Simulation summary

a free-standing (101) film of 5 cation layers cut from tetragonal (P42/nmc) Hf0.5Zr0.5O2, indexed on a 3.6 × 3.6 × 5.2 Å cell, Hf and Zr in alternate planes, with 4 HF taken up on each face per 45 Å² cell by r²SCAN+rVV10 (remark: not checked against measurements; it may have no barrier to the lower form; only metastable) -> surface stress along the cell's 7.16 Å edge (positive if tensile) -2.04 N/m, surface stress perpendicular to the cell's 7.16 Å edge (positive if tensile) -0.12 N/m, magnitude of the shear surface stress along the cell's 7.16 Å edge 0.14 N/m